Simulation summary

formula  system  method  remark  result
I/Si(111), coverage 1.3 I nm⁻², adsorbed on the clean 2×2 adatom/rest-atom reconstruction  reaction 1/2 I2(g) → I(surface), periodic surface cell, 1.53 nm² in area  RPBE//r2SCAN+rVV10  r2SCAN+rVV10 missed its lab check on metals; a rebuilt layer, which a real surface needn't reach  average reaction energy from zero to this coverage -1.58 eV
tetragonal (P42/nmc) ZrO2:N,F with anion-site concentrations of 1.56% N and 1.56% F  variable-cell relaxation to zero stress, Zr32O62NF supercell  HSE06 on r2SCAN+rVV10 geometries  not checked against measurements  calculated band gap (counting any defect levels) 5.2 eV